Simulation summary

Within DLPNO-CCSD(T)/CBS//B3LYP-D4 plus ωB97M-V/SMD solvation, Si-Si oxidation in SiHF2-SiH3 (Si cluster model) by aqueous H2O2 + HCl (3 further explicit waters, etchant at 1 mol/L, its parts already together, multistep oxidation) (remark: this method missed its lab check; in ωB97M-V/SMD it lies below a neighboring minimum, so is no barrier from that side) is found to have a relative Gibbs energy of TS1 (Si-O bond forming and H transfer, 25 °C, separated reactants taken as zero) of 52.5 kJ/mol.
Within ωB97M-V/C-PCM//B3LYP-D4, the aqueous-phase hydrolysis of the Si-O linkage by H3O⁺ in the Si(CH3)F2-OSiH3 cluster representing a low-κ organosilicate dielectric (3 further explicit waters, etchant at 1 mol/L, associative path) (remark: this method missed its lab check; in ωB97M-V/SMD it lies below a neighboring minimum, so is no barrier from that side; probably too high, as the hydronium must stay beside the bond) is found to have a G_rel of the 1st TS (forming Si–O bond, 25 °C, zero at separated reactants) of 94.2 kJ/mol and a Gibbs energy ΔG at 25 °C of transition state 3 (silicon–oxygen bond cleavage accompanied by hydrogen transfer) referenced to infinitely separated reactants of 92.0 kJ/mol.
Within r2SCAN-D4/SMD//B3LYP-D4, aqueous-phase rupture of the Si–O linkage by H2O in tin silicate modeled as the cluster Si(OH)3-OSn(OH)3 (3 further explicit waters, in pure water, associative path) (remark: this method missed its lab check; in ωB97M-V/SMD it lies below a neighboring minimum, so is no barrier from that side; includes the metal's uptake of water; the metal may hold too few waters; forms with a further bridge, which can be much lower, were left out) is found to have a G_rel of the 1st TS (forming Si–O bond, 25 °C, zero at separated reactants) of 10.3 kJ/mol.
the aqueous hydrolysis of the Si-O bond of the silicon cluster model SiH(SiH3)2-OH (3 further explicit waters, in pure water, associative path) was studied in DLPNO-CCSD(T)/CBS//B3LYP-D4 plus ωB97M-V/SMD solvation (remark: this method missed its lab check; in ωB97M-V/SMD it lies below a neighboring minimum, so is no barrier from that side), where its ΔG(separated reactants → TS1) for Si-O formation with 2 H transfers at 25 °C equals 103.2 kJ/mol and its relative Gibbs energy of TS2 (hydrogen transfer, 25 °C, separated reactants as zero) equals 101.0 kJ/mol.
Within ωB97M-V/SMD//B3LYP-D4, the aqueous oxidation of the Si-Si bond of SiH(OH)2-SiH3 (a cluster model of silicon) by H2O2 with HF (3 further explicit waters, etchant at 1 mol/L, its parts already together, multistep oxidation) (remark: this method missed its lab check; in ωB97M-V/SMD it lies below a neighboring minimum, so is no barrier from that side) is found to have a relative Gibbs energy of TS1 (Si-O bond forming and H transfer, 25 °C, separated reactants taken as zero) of 54.9 kJ/mol.
the aqueous cleavage of the Ge-O bond of Ge(GeH3)3-OGeH3 (a cluster model of germanium's native oxide) by F⁻ (3 further explicit waters, etchant at 1 mol/L, associative path) was studied in r2SCAN-D4/SMD//B3LYP-D4 (remark: this method missed its lab check; no saddle was found, so a constrained structure stands in for it), where its G_rel of the 1st TS (forming Ge–F bond, 25 °C, zero at separated reactants) equals 67.9 kJ/mol and its Gibbs free energy of TS2 (Ge–O bond cleavage) relative to the separated reactants at 25 °C equals 77.3 kJ/mol.
the reaction of NbO(OH)2-NHNbO(OH)2 (a model cluster for the oxidized niobium nitride surface) with H2O2 in water that breaks the Nb–N bond without O–O cleavage (3 further explicit waters, etchant at 1 mol/L, a path on which the metal first binds the new group) was studied in ωB97M-V/SMD//B3LYP-D4 (remark: this method missed its lab check; in ωB97M-V/SMD it lies below a neighboring minimum, so is no barrier from that side; includes the metal's uptake of water; the metal may hold too few waters; forms with a further bridge, which can be much lower, were left out), where its G_rel of the 1st TS (forming Nb–O bond, 25 °C, zero at separated reactants) equals -66.6 kJ/mol.
Ge-N scission by HF at an oxidized Ge nitride surface (aqueous, cluster model GeF3-NH2) (3 further explicit waters, etchant at 1 mol/L, associative path) was studied in LC-ωPBE-D3(BJ)/SMD//B3LYP-D4 (remark: this method missed its lab check; no saddle was found, so a constrained structure stands in for it), where its ΔG(separated reactants → TS1) for Ge-F formation with 2 H transfers at 25 °C equals 31.6 kJ/mol.
Within DLPNO-CCSD(T)/CBS//B3LYP-D4 plus ωB97M-V/SMD solvation, the aqueous cleavage of the Si-O bond of SiF3-OSiH3 (a cluster model of SiO2) by F⁻ (2 further explicit waters, etchant at 1 mol/L, associative path) (remark: this method missed its lab check; no saddle was found, so a constrained structure stands in for it) is found to have a G_rel of the 1st TS (forming Si–F bond, 25 °C, zero at separated reactants) of 27.3 kJ/mol.
the aqueous cleavage of the Si-H bond of Si(OSiH3)(SiH3)2-H (a cluster model of silicon's native oxide) by F⁻ with NH4⁺ (3 further explicit waters, etchant at 1 mol/L, its parts already together, associative path) was studied in LC-ωPBE-D3(BJ)/SMD//B3LYP-D4 (remark: this method missed its lab check; no saddle was found, so a constrained structure stands in for it), where its G_rel of the 1st TS (forming Si–F bond, 25 °C, zero at separated reactants) equals 54.6 kJ/mol.
the aqueous oxidation of the Si-Si bond of SiH2-SiH2 in the ring SiH2(SiH2)5 (a cluster model of amorphous silicon) by H2O2 (3 further explicit waters, etchant at 1 mol/L, multistep oxidation) was studied in ωB97M-V/C-PCM//B3LYP-D4 (remark: this method missed its lab check; in ωB97M-V/SMD it lies below a neighboring minimum, so is no barrier from that side), where its ΔG(separated reactants → TS1) for Si-O formation with 2 H transfers at 25 °C equals 114.3 kJ/mol.
Within PBE0-D3(BJ)/SMD//B3LYP-D4, Si-Si bond cleavage in Si(SiH3)2(OH)-SiH3 (a cluster model of silicon) by NH3 in aqueous solution (3 further explicit waters, etchant at 1 mol/L, associative path) (remark: this method missed its lab check; no saddle was found, so a constrained structure stands in for it) is found to have a G_rel of the 1st TS (forming Si–N bond, 25 °C, zero at separated reactants) of 57.3 kJ/mol and a free energy of the second transition state (Si–Si bond breaking) with respect to the isolated reactants at 25 °C of 117.1 kJ/mol.